With ωB97X-D3(BJ), we obtain for gaseous GeMe2(NH2)⁻ (singlet, anion of: amidodimethylgermanium) a zero-point vibrational energy of 2.616 eV.
Calculations on gaseous ZnCl(NC4H8)⁻ (doublet, anion of: chloro(pyrrolidino)zinc) with ωB97X-D3(BJ) yield a zero-point vibrational energy of 3.235 eV.
Calculations on gaseous AsMe2(SMe) (name: (methanethiolato)dimethylarsine) with ωB97X-D3(BJ) yield a zero-point vibrational energy of 3.108 eV.
Calculations on gaseous TaCl3(NEtMe)⁻ (singlet, anion of: trichloro(ethylmethylamido)tantalum) with ωB97X-D3(BJ) (remark: a ground state's spin is unsure) yield a zero-point vibrational energy of 3.082 eV.